Computed values

Formula & Case & Functional & Static relative permittivity ε$_{r}$ normal to c at constant strain & Clamped static relative permittivity along the c axis \\
\hline
wurtzite Al0.83Sc0.17N with O on 12.5% of the anion sites and compensating vacancies on 4.17% of the cation sites & stress-free, one quasi-random Al38Sc8N42O6 cell & r²SCAN+rVV10 & 8.22 & 12.53 \\